strontium lanthanum gallate (SrLaGaO4) (I4mm)
functional: HSE06
lattice constant a: 3.845 Å
lattice constant c: 12.53 Å
density: 6.457 g/cm³
mean distance to the nearest neighbour: 2.109 Å
shortest distance between two atoms: 1.929 Å
measured: SrLaGaO4 (K2NiF4 type, I4/mmm): density 6.388 g/cm³